first transition state in the aqueous oxidation of the Si-Si bond of SiH(GeH3)2-SiH3 (a cluster model of SiGe) by HO2⁻, 3 further explicit waters, etchant at 1 mol/L, multistep oxidation; at this point: Si-O forms | B3LYP-D4/C-PCM | Si–Si_LG distance (LG: leaving group): 2.341 angstrom | magnitude of the imaginary frequency ν‡: 53 cm⁻¹
second transition state in the aqueous oxidation of the Si-Si bond of SiHF-Si on an edge of a ten-atom cage cut from silicon and capped with H, as on a (100) face (a cluster model of silicon) by HO2⁻, 3 further explicit waters, etchant at 1 mol/L, multistep oxidation; at this point: Si-O forms, Si-Si breaks, O-O breaks and H transfer | B3LYP-D4/C-PCM | Si–Si_LG distance (LG: leaving group): 2.522 angstrom | magnitude of the imaginary frequency ν‡: 329 cm⁻¹
the first transition state in the aqueous oxidation of the Si-Si bond of Si(SiH3)2(OH)-SiH3 (a cluster model of silicon) by peracetic acid, 3 further explicit waters, etchant at 1 mol/L, multistep oxidation; at this point: Si-O forms | B3LYP-D4/C-PCM | Si–Si_LG distance (LG: leaving group): 2.402 angstrom | magnitude of the imaginary frequency ν‡: 57 cm⁻¹ | incipient Si–O bond length: 2.205 angstrom | angle of the bond being formed to the leaving-group bond: 173 degrees
the second intermediate in the aqueous cleavage of the Si-Si bond of SiH(OSiH3)2-SiH3 (a cluster model of silicon's native oxide) by water, 3 further explicit waters, in pure water, associative path; at this point: with the bond broken and a new group on the center | B3LYP-D4/C-PCM | Si–Si_LG distance (LG: leaving group): 4.134 angstrom
the third transition state in the aqueous oxidation of the Si-Si bond of SiH2(OH)-SiH2OH (a cluster model of silicon) by H2O2, 3 further explicit waters, etchant at 1 mol/L, multistep oxidation; at this point: 2 Si-O bonds form, Si-Si breaks, O-O breaks and 2 H transfers | B3LYP-D4/C-PCM | Si–Si_LG distance (LG: leaving group): 2.446 angstrom | magnitude of the imaginary frequency ν‡: 490 cm⁻¹ | incipient Si–O bond length: 2.975 angstrom | angle of the bond being formed to the leaving-group bond: 90 degrees
the first intermediate in the aqueous cleavage of the Si-Si bond of SiH2-Si on an edge of a ten-atom cage cut from silicon and capped with H, as on a (100) face (a cluster model of silicon) by HF2⁻, 3 further explicit waters, etchant at 1 mol/L, associative path; at this point: adduct | B3LYP-D4/C-PCM | Si–Si_LG distance (LG: leaving group): 2.500 angstrom | interatomic distance between Si and F in the new bond: 1.863 angstrom | angle of the new bond relative to the bond to the leaving group: 173 degrees
second transition state in the aqueous oxidation of the Si-Si bond of Si(SiH3)2F-SiH3 (a cluster model of silicon) by peracetic acid, 3 further explicit waters, etchant at 1 mol/L, multistep oxidation; at this point: Si-O forms, Si-Si breaks, O-O breaks and 2 H transfers | B3LYP-D4/C-PCM | Si–Si_LG distance (LG: leaving group): 2.451 angstrom | magnitude of the imaginary frequency ν‡: 497 cm⁻¹
first transition state in the aqueous cleavage of the Si-Si bond of SiHF2-SiH3 (a cluster model of silicon) by HF, 3 further explicit waters, etchant at 1 mol/L, associative path; at this point: Si-F forms and 2 H transfers | B3LYP-D4/C-PCM | Si–Si_LG distance (LG: leaving group): 2.343 angstrom | magnitude of the imaginary frequency ν‡: 77 cm⁻¹ | incipient Si–F bond length: 2.497 angstrom | angle of the bond being formed to the leaving-group bond: 76 degrees
the first intermediate in the aqueous cleavage of the Si-Si bond of Si(OSiH3)2(SiH3)-SiH3 (a cluster model of silicon under its native oxide) by HF2⁻, 3 further explicit waters, etchant at 1 mol/L, associative path; at this point: adduct | B3LYP-D4/C-PCM | Si–Si_LG distance (LG: leaving group): 2.360 angstrom | interatomic distance between Si and F in the new bond: 1.857 angstrom | angle of the new bond relative to the bond to the leaving group: 88 degrees
the transition state of the gas-phase oxidative addition Rh(MeCp) + Si2H6 → Rh(MeCp)(SiH3)2, triplet path, step 2 of 2 | ωB97X-D3(BJ) | internuclear distance R(Si-Si) of the bond that undergoes scission: 2.34 angstrom | Mayer bond index of the scissile Si–Si bond: 0.87 | rhodium–silicon distance of the shorter bond formed during the reaction: 2.37 angstrom | Rh–Si bond order (Mayer) for the shorter of the bonds formed in the reaction: 0.59 | rhodium–silicon distance of the longer bond formed during the reaction: 2.68 angstrom | Rh–Si bond order (Mayer) for the longer of the bonds formed in the reaction: 0.32
gas-phase oxidative-addition TS for Co(CO)2(NO) + Si2H6 → Co(SiH3)2(CO)2(NO), singlet PES, step 2/2 | ωB97X-D3(BJ) (remark: spin-contaminated) | internuclear distance R(Si-Si) of the bond that undergoes scission: 3.67 angstrom | Mayer bond index of the scissile Si–Si bond: 0.00 | cobalt–silicon distance of the shorter bond formed during the reaction: 2.27 angstrom | Co–Si bond order (Mayer) for the shorter of the bonds formed in the reaction: 0.71 | cobalt–silicon distance of the longer bond formed during the reaction: 2.31 angstrom | Co–Si bond order (Mayer) for the longer of the bonds formed in the reaction: 0.69
transition state in the aqueous cleavage of the Si-Si bond of SiH(SiH3)2-SiH3 (a cluster model of silicon) by H3PO4, 3 further explicit waters, etchant at 1 mol/L, direct path with no adduct; at this point: Si-O forms, Si-Si breaks and 2 H transfers | B3LYP-D4/C-PCM | Si–Si_LG distance (LG: leaving group): 3.407 angstrom | magnitude of the imaginary frequency ν‡: 209 cm⁻¹ | incipient Si–O bond length: 1.738 angstrom | angle of the bond being formed to the leaving-group bond: 176 degrees